Calculated properties

According to r2SCAN+rVV10, C13H15ClN2O (space group P21) has a mean Bader basin volume (C) of 9.3 Å³, a mean Bader basin volume (H) of 6.0 Å³, a mean Bader basin volume (O) of 15.5 Å³, a mean Bader basin volume (N) of 13.0 Å³ and a mean Bader basin volume (Cl) of 29.0 Å³. At the r2SCAN+rVV10 level, RhBi₄ (space group P4/nbm) shows an interband ε2 (0.5 eV) of 91, an interband ε2 (0.75 eV) of 53, an interband ε2 (1 eV) of 41, an interband ε2 (1.25 eV) of 38, an interband ε2 (1.5 eV) of 33 and an interband ε2 (2 eV) of 26. According to r2SCAN+U, Na₃UO₄ (space group I4/mmm) has an energy above hull of 0.0 meV/atom and a density of 5.82 g/cm³. At the r2SCAN level, ThB₁₂H₁₂ (space group Cc) shows a nearest neighbours (B–H) of 1.19 Å and a nearest neighbours (Th–H) of 2.37 Å. According to r2SCAN+rVV10, Ag₂BiSnTe₄ (space group P2/m) has an elastic constant (C46) of 7.9 GPa. According to r2SCAN, CaZn₃Ga₂ (space group C2/m) has a nearest neighbours (Ga–Ga) of 2.44 Å, a nearest neighbours (Zn–Ga) of 2.50 Å and a nearest neighbours (Ca–Ga) of 3.08 Å. At the r2SCAN level, Sc₂Mg₂Ti (space group I4/mmm) shows a permittivity at 633 nm (ε1) of -8.4 and a permittivity at 633 nm (ε2) of 23. At the r2SCAN level, GaAl11 (space group P6/mmm) shows a mean Bader basin volume (Ga) of 19.6 Å³ and a mean Bader basin volume (Al) of 16.3 Å³.